Simulation summary

According to r2SCAN, a neutral Fe-on-Cu antisite defect in CuFeCl$_3$Br [No. 1] (24-atom supercell, elemental reference states) (remark: doubtful: it includes the strain energy of another functional's geometry) has a formation energy of -0.08 eV.

At the r²SCAN+D3(BJ) level, a neutral Al-on-Ga antisite defect (site 1 of 5) in Ga$_5$AlAsSb$_5$ [No. 6] (24-atom supercell, elemental reference states) (remark: doubtful: it includes the strain energy of another functional's geometry) shows a formation energy of -0.10 eV.

At the LDA level, a neutral Mg-on-Ba antisite defect in Ba$_2$Mg$_6$Ga$_3$ [No. 157] (33-atom supercell, elemental reference states) (remark: doubtful: it includes the strain energy of another functional's geometry) shows a formation energy of 2.06 eV.

According to PBEsol, a neutral C vacancy in Na2CS3 [C2/c] (36-atom cell, from the pure elements) has a formation energy of -0.31 eV.

At the MACE-MPA-0 (machine-learned potential) level, a neutral In vacancy defect in Sc$_6$ZnIn [No. 123] (32-atom supercell, elemental reference states) shows a formation energy of 3.19 eV.

According to LDA, a neutral Be vacancy defect (site 1 of 2) in Be$_2$Ru [No. 194] (36-atom supercell, Be-rich conditions) (remark: doubtful: it includes the strain energy of another functional's geometry) has a formation energy of 2.06 eV.

According to r²SCAN+rVV10, a neutral W vacancy defect in WCrB [No. 62] (24-atom supercell, elemental reference states) has a formation energy of 3.40 eV.

At the r²SCAN+SOC level, a neutral Ga vacancy defect in Ir$_2$Ga [No. 10] (24-atom supercell, Ga-rich conditions) (remark: doubtful: it includes the strain energy of another functional's geometry) shows a formation energy of 2.33 eV.

At the BEEF-vdW level, a neutral O vacancy defect (next to 1 Te) in Ba$_2$La$_2$NiTe$_2$O$_{12}$ [No. 148] (38-atom supercell, elemental reference states) (remark: doubtful: it includes the strain energy of another functional's geometry) shows a formation energy of 2.21 eV.

According to HSE06, a neutral Mg vacancy in BaMgAg [P4/nmm] (24-atom cell, from the pure elements) (remark: doubtful: it includes the strain energy of another functional's geometry) has a formation energy of 0.87 eV.

According to LDA, neutral interstitial O in BaMg$_3$La$_2$ [No. 123] (24-atom supercell, elemental reference states) (remark: doubtful: it includes the strain energy of another functional's geometry) has a formation energy of -5.61 eV.

At the rev-vdW-DF2 level, a neutral Nb vacancy defect (next to 1 Ge, 4 Nb, 4 Ni and 4 Si) in Nb$_2$Ni$_2$GeSi [No. 99] (24-atom supercell, elemental reference states) (remark: doubtful: it includes the strain energy of another functional's geometry) shows a formation energy of 2.93 eV.

At the r²SCAN+SOC level, a neutral Ti vacancy defect in TiW$_6$ [No. 166] (28-atom supercell, Ti-rich conditions) shows a formation energy of 4.40 eV.

At the MACE-MPA-0 (machine-learned potential) level, a neutral Ge vacancy defect in SrCa$_2$In$_2$Ge [No. 63] (36-atom supercell, elemental reference states) shows a formation energy of 1.74 eV.

According to r²SCAN+D3(BJ), a neutral Hf-on-Nb antisite defect in Hf$_3$TiNbN$_5$ [No. 160] (40-atom supercell, elemental reference states) (remark: doubtful) has a formation energy of -1.75 eV.

According to r2SCAN, a neutral Hg vacancy defect (site 1 of 2) in Cd$_2$HgSeTe$_2$ [No. 156] (36-atom supercell, elemental reference states) has a formation energy of 1.76 eV.

At the MS-PBEl level, neutral interstitial H in Zn$_4$HfSnO$_8$ [No. 10] (28-atom supercell, elemental reference states) (remark: doubtful: it includes the strain energy of another functional's geometry) shows a formation energy of 0.86 eV.

At the HSE06 level, a neutral Cu vacancy defect in AuCu$_2$GeTe$_4$ [No. 121] (32-atom supercell, elemental reference states) (remark: doubtful: it includes the strain energy of another functional's geometry) shows a formation energy of 1.17 eV.

According to PBEsol, a neutral C vacancy in Y4SnC2Bi [P-6m2] (32-atom cell, from the pure elements) has a formation energy of 1.23 eV.

At the PBEsol level, a neutral Hf-on-Pt antisite defect in HfPtSi$_2$ [No. 31] (32-atom supercell, elemental reference states) (remark: doubtful: a reported test of magnetic order or of stability may not show what is said of it) shows a formation energy of 1.09 eV.

According to r2SCAN, neutral interstitial He in SnGa$_2$O$_4$ [No. 40] (42-atom supercell, elemental reference states) has a formation energy of 0.30 eV.

According to MS2, a neutral Na vacancy defect (site 2 of 2) in Na$_2$YInI$_6$ [No. 146] (30-atom supercell, elemental reference states) (remark: doubtful: it includes the strain energy of another functional's geometry) has a formation energy of 2.79 eV.

According to HSE06, a neutral F vacancy defect in CsSnF$_2$Br [No. 8] (35-atom supercell, elemental reference states) (remark: doubtful: it includes the strain energy of another functional's geometry) has a formation energy of 4.77 eV.

According to r²SCAN+rVV10, a neutral As vacancy defect (site 6 of 6) in Ga$_3$Al$_5$As$_8$ [No. 8] (32-atom supercell, elemental reference states) (remark: doubtful: it includes the strain energy of another functional's geometry) has a formation energy of 4.35 eV.